ωB97X-D3(BJ) gives the product complex of the gas-phase protolysis Hf(N(CH3)2)3Cp + N2H4 → Hf(N(CH3)2)2(NH2NH)Cp + HN(CH3)2 (2S+1 = 1) a H-N bond distance (bond that forms during the reaction) of 1.02 Å and a H–N Mayer BO (bond made in the reaction) of 0.94.
ωB97X-D3(BJ) gives the product complex of the gas-phase protolysis Nb((CH3)3CN)(N(CH3)2)3 + (CH3)2NNH2 → Nb(CH3N(CH3)NH)((CH3)3CN)(N(CH3)2)2 + HN(CH3)2 (2S+1 = 1) a H-N bond distance (bond that forms during the reaction) of 1.03 Å and a H–N Mayer BO (bond made in the reaction) of 0.91.